Calculated properties

Formula & Space group & Method & Result & experiment \\
\hline
cubic perovskite KMnF3 & Pm-3m & DFT-HSE06 & calculated direct band gap 5.20 eV & - \\
Ti$_2$Mg$_2$K$_3$F$_{13}$ & No. 71 & r²SCAN+U & net magnetization 0.0 μB/atom & - \\
NbAuCs$_2$Se$_4$ & No. 70 & DFT-PBE & calculated energy gap 1.7 eV & - \\
FeMnRbF$_6$ & No. 47 & r²SCAN+rVV10 & heat of formation -2.9 eV atom⁻¹ & - \\
TiGdRbO$_4$ & No. 129 & DFT-PBE & maximum atomic magnetic moment μ$_{max}$ 6.75 μB; μ_0M_s 0.00 T; magnetic energy difference ΔE = E$_{other}$ − E$_{FM}$ (lowest-energy other order) -3 meV per magnetic atom & - \\
AlMgAgF$_6$ & No. 74 & DFT-HSE06 & calculated direct band gap 4.97 eV & - \\
Sm$_2$SiO$_4$Te & No. 125 & DFT-PBE & mass density 6.67 g cm⁻³; ΔE vs. competing phases 143 meV per atom & Sm2SiO4Te (orthorhombic): density = 6.986 g/cm³ (single crystal, calculated from X-ray cell) \\
Co$_2$LaGe$_2$ & No. 139 & DFT-PBE & mass density 7.70 g cm⁻³; ΔE vs. competing phases -39 meV per atom; crystal binding energy relative to isolated atoms 4.93 eV atom⁻¹; density of states at the Fermi level 0.73 per eV per atom & - \\
BaZnOTe & R3m & HSEsol & heat of formation -1.8 eV atom⁻¹ & - \\
B$_2$O$_3$ & No. 160 & DFT-r2SCAN & net magnetization 0.0 μB/atom & - \\
Ba$_2$LiIO$_6$ & No. 225 & DFT-r2SCAN & mass density 6.10 g cm⁻³; ΔE vs. competing phases -43 meV per atom; crystal binding energy relative to isolated atoms 4.42 eV atom⁻¹ & - \\
Ni$_2$F$_5$ & No. 2 & r²SCAN+U & maximum atomic magnetic moment μ$_{max}$ 1.65 μB; μ_0M_s 0.00 T & - \\